Calculated properties

r²SCAN predicts that a Ga dopant on a Sn site ($\mathrm{Ga_{Sn}}$) (9-fold site) in Ca$_3$Ni$_2$Sn$_4$ (#12) (substituted fraction x = 1/16) has a ΔE$_{sub}$ of -0.05 eV.
r2SCAN+SOC predicts that a Si dopant on a P site ($\mathrm{Si_{P}}$) (site 2 of 6) in WMo$_3$P$_6$As$_2$ (#8) (substituted fraction x = 1/18) (remark: doubtful: it includes the strain energy of another functional's geometry) has a ΔE$_{sub}$ of 0.63 eV.
r²SCAN predicts that a Mo dopant on a Ta site ($\mathrm{Mo_{Ta}}$) in Ti$_3$Ta$_2$C$_4$ (#12) (substituted fraction x = 1/6) has a ΔE$_{sub}$ of 0.86 eV.
r2SCAN+rVV10 gives a Ti dopant on an Al site ($\mathrm{Ti_{Al}}$) (site 4 of 5) in In$_3$Al$_5$P$_8$ (#160) (substituted fraction x = 1/20) a ΔE$_{sub}$ of 0.84 eV.
GGA-PBEsol predicts that a Cd dopant on an In site ($\mathrm{Cd_{In}}$) (next to 1 In and 11 Pd) in Pd$_{13}$In$_3$ (#38) (substituted fraction x = 1/6) has a ΔE$_{sub}$ of 0.73 eV.
PET-OMat-S (machine-learned potential) predicts that a Pt dopant on a Ni site ($\mathrm{Pt_{Ni}}$) (site 2 of 3) in Ti$_4$RuNi$_3$ (#123) (substituted fraction x = 1/12) has a ΔE$_{sub}$ of -0.97 eV.
WC predicts that a Sb dopant on a Ge site ($\mathrm{Sb_{Ge}}$) in CdGePAs (#5) (substituted fraction x = 1/10) (remark: doubtful: it includes the strain energy of another functional's geometry) has a ΔE$_{sub}$ of 1.02 eV.
r²SCAN gives a Rb dopant on a Ba site ($\mathrm{Rb_{Ba}}$) in Ba$_3$SrAs (#166) (substituted fraction x = 1/21) a ΔE$_{sub}$ of 0.87 eV.
SCAN+rVV10 gives a S dopant on an O site ($\mathrm{S_{O}}$) (site 1 of 3) in double perovskite Ca$_2$AlTaO$_6$ (substituted fraction x = 1/24) (remark: doubtful: it includes the strain energy of another functional's geometry) a ΔE$_{sub}$ of 5.10 eV.
r²SCAN predicts that Ga substituting for Sb in ScPd6Sb (P4/mmm) (1 in 4) has a ΔE$_{sub}$ of -0.47 eV.
vdW-DF3-opt1 predicts that Y substituting for W in delta-WN (P-6m2) (1 in 18) (remark: doubtful: it includes the strain energy of another functional's geometry) has a ΔE$_{sub}$ of -2.91 eV.
SOGGA gives a Ni dopant on a Co site ($\mathrm{Ni_{Co}}$) (13-fold site) in Ti$_5$Co$_3$ (#123) (substituted fraction x = 1/12) (remark: doubtful: it includes the strain energy of another functional's geometry) a ΔE$_{sub}$ of 0.05 eV.
GGA-PBEsol predicts that a Pb dopant on an As site ($\mathrm{Pb_{As}}$) in Zr$_4$C$_2$SbAs (#187) (substituted fraction x = 1/4) has a ΔE$_{sub}$ of 2.24 eV.
HSE predicts that a Si dopant on a C site ($\mathrm{Si_{C}}$) (next to 3 Ti and 3 V) in Ti$_5$V$_3$C$_2$N$_2$ (#8) (substituted fraction x = 1/4) (remark: doubtful: it includes the strain energy of another functional's geometry) has a ΔE$_{sub}$ of 3.08 eV.
r²SCAN predicts that a Ge dopant on a Ga site ($\mathrm{Ge_{Ga}}$) (site 4 of 4) in Ga$_4$Al$_2$PSb$_5$ (#156) (substituted fraction x = 1/12) has a ΔE$_{sub}$ of 1.30 eV.
r2SCAN+D3(BJ)-ATM predicts that a Ge dopant on an In site ($\mathrm{Ge_{In}}$) in TaRu$_2$In (#123) (substituted fraction x = 1/8) (remark: doubtful: it includes the strain energy of another functional's geometry) has a ΔE$_{sub}$ of 0.72 eV.